Task: estimate the r²SCAN result for MoAsP in Pmn2₁.
Answer: volume 17.7 Å3/atom

Task: estimate the GGA-PBEsol result for Ir3Si2 in P-3m1.
Answer: lowest optical phonon frequency at Γ (imaginary shown as negative) 139.9 cm^-1, ρph(300 K) in the ab plane 3.570 μΩ-cm, phonon-induced electrical resistivity in the c direction at 300 K 5.139 μΩ-cm, electron-phonon coupling strength λ 0.165 and electronic mean free path ℓ at 300 K 34.29 nm